DFT results

At the LDA level, Ti₂CoPt₂Si₄ (P3̄m1) shows a density of states within about 0.2 eV of the Fermi level of 0.548 states/eV per atom.
At the r2SCAN level, CaPr₂Sc₂O₇ (I4/mmm) (on the lattice of SrPr2Sc2O7) shows a largest spin moment on one atom of 1.820 μB.
According to r2SCAN+D3(BJ), PbH₃BrClF (Pnma) (on the lattice of SnH3BrClF) has an electron effective mass of 1.73 m_e.
According to SG4, C₂H₆Cl₅SeTa (Cmc2₁) (+2% biaxial strain in the (001) plane, other dimensions held) has a theoretical smallest direct gap of 2.313 eV.
According to HSE06, LaRe2B2 (I4/mmm) (remark: doubtful: it includes the strain energy of another functional's geometry) has a formation energy of -0.3 eV/atom.
At the rVV10 level, FeTeMoO₆ (P2₁2₁2) (remark: not the ground state) shows a lowest optical phonon at the zone centre (negative if imaginary) of 51.80 cm⁻¹.
According to rev-vdW-DF2, As3Se3O2 (I4/mmm) has a density of states within about 0.4 eV of the Fermi level of 0.109 states/eV per atom.
According to PBEsol, perovskite potassium zinc fluoride (Pm3̄m) (+2.4% biaxial strain in the (110) plane, other dimensions held) has a lowest optical phonon at the zone centre (negative if imaginary) of 96.04 cm⁻¹, a mean electronic relative permittivity of 2.393 and a long-wavelength refractive index (mean over directions) of 1.547. Experiment gives unstrained KZnF3 (Pm-3m) a refractive index of 1.53 (at 589 nm). Experiment gives unstrained KZnF3 (cubic perovskite, Pm-3m) an electronic permittivity of 2.34.